Simulation summary

Ba2CaCuCr2F14 (space group C2/c)
functional: HSE
electronic part of the relative permittivity (ε_el): 2.38
refractive index (RI): 1.54
birefringence: 0.009
normal-incidence reflectivity from ε_∞: 0.046
optical polarizability: 20.4 Å³ per formula unit